First-principles data

| Formula | Space group | Method | Result |
|---|---|---|---|
| Rb2NpO2Br4 | C2/m | r2SCAN+rVV10 | electron effective mass along an axis tilted 22 degrees from [101] 20 m_0 |
| Pd2OF2 | I41/amd | r²SCAN | electron effective mass in the ab plane 6.3 m_0; conduction-band effective mass along c 1.4 m_0 |
| K3YAc2O6 | C2/m | r²SCAN | electron effective mass along an axis tilted 13 degrees from [101] 0.45 m_0; me* along b 0.47 m_0; electron effective mass along an axis tilted 12 degrees from [10−1] 0.48 m_0 |
| K3NdV2O8 | P2_1/m | r²SCAN | me* along b 7.1 m_0; conduction-band effective mass along c 20 m_0 |
| Gd5As2O10I | C2/m | r²SCAN | me* along b 1.6 m_0; electron effective mass at 13° from c* 2.1 m_0; me* at 13° from a 8.4 m_0 |
| SrTaO2N | Cc | r²SCAN | conduction-band effective mass 2° off the bc-plane normal 0.42 m_0; electron effective mass along a direction 2° from [001] 0.60 m_0; me* along b 0.90 m_0 |
| Y2SiI2 | P-3m1 | r2SCAN+rVV10 | electron effective mass in the ab plane 0.23 m_0; conduction-band effective mass along c 1.4 m_0 |
| LiSc(CO3)2 | R-3 | r²SCAN | electron effective mass in the ab plane 1.9 m_0; conduction-band effective mass along c 4.8 m_0 |
| Ag2NiMn2S6 | C2/m | r²SCAN | me* at 2° from a 0.91 m_0; me* along b 1.4 m_0; electron effective mass at 2° from c* 6.3 m_0 |
| KTP-type KGeO(PO4) | - | r²SCAN | conduction-band effective mass along c 0.42 m_0; me* along b 0.50 m_0; electron effective mass along the a axis 0.55 m_0 |
| K2HAsO4·6H2O | Cc | r²SCAN | electron effective mass along [10−1] 0.56 m_0; electron mass transverse to that direction 0.58 m_0 |
| BaNb3O7N | Cm | r²SCAN | me* along b 0.47 m_0; conduction-band effective mass along c 0.98 m_0 |
| Tl3Ce2BiS6 | C2/m | r2SCAN+rVV10 | electron effective mass along [10−1] 0.18 m_0; electron effective mass along an axis tilted 3 degrees from [101] 0.54 m_0; me* along b 0.71 m_0 |
| EuYbH2I2 | P4mm | r2SCAN+rVV10 | electron effective mass in the ab plane 0.39 m_0; conduction-band effective mass along c 0.38 m_0 |
| SnSb4O12 | I4/mmm | r²SCAN | electron effective mass in the ab plane 0.35 m_0; conduction-band effective mass along c 0.29 m_0 |
| Li2GaH5 | I4_1/amd | r²SCAN | electron effective mass in the ab plane 0.55 m_0; conduction-band effective mass along c 0.80 m_0 |
| SmCuTeS | Pbca | r²SCAN | electron effective mass along the a axis 0.30 m_0; conduction-band effective mass along c 0.31 m_0; me* along b 0.40 m_0 |
| Mn(N2H5)2(SO4)2 | P-1 | r2SCAN+U+rVV10 | electron effective mass along an axis tilted 17 degrees from [11−1] 0.61 m_0; electron effective mass along an axis tilted 21 degrees from [111] 0.64 m_0; electron effective mass along an axis tilted 5 degrees from [1−10] 1.9 m_0 |
| K2CaCd2S4 | C2/m | r2SCAN+rVV10 | me* along b 0.28 m_0; electron effective mass along the a axis 0.30 m_0; conduction-band effective mass normal to the (001) plane 0.39 m_0 |
| RbCdInBr6 | P312 | r2SCAN+rVV10 | electron effective mass in the ab plane 0.63 m_0; conduction-band effective mass along c 0.59 m_0 |
| Li2Ge3Br8 | C2/m | r2SCAN+rVV10 | me* along b 0.35 m_0; electron effective mass along a direction 4° from [001] 0.44 m_0; conduction-band effective mass 4° off the bc-plane normal 1.4 m_0 |
| Mn5V(PO4)6 | P1 | r2SCAN+U | electron effective mass along an axis tilted 3 degrees from [110] 0.82 m_0; electron effective mass along an axis tilted 3 degrees from [1−10] 0.86 m_0; electron effective mass at 2° from c* 46 m_0 |
| KTaF6 | P4_2/mcm | r²SCAN | electron effective mass in the ab plane 32 m_0 |
| RbCrBr3 | P-1 | r2SCAN+U+rVV10 | electron effective mass at 14° from the b axis 1.9 m_0; electron effective mass at 14° from c* 4.3 m_0 |